Computed values

RPBE//r²SCAN+rVV10 run on hydrogen-covered (11-20) surface of 4H-SiC, neutral S atom on C's site, computational cell spanning 1.07 nm^2 (remark: r2SCAN+rVV10 missed its lab check) finished: segregation energy from the fifth atomic layer to the second atomic layer (negative if favourable) = -0.93 eV, segregation energy from the fifth atomic layer to the third atomic layer (negative if favourable) = -0.01 eV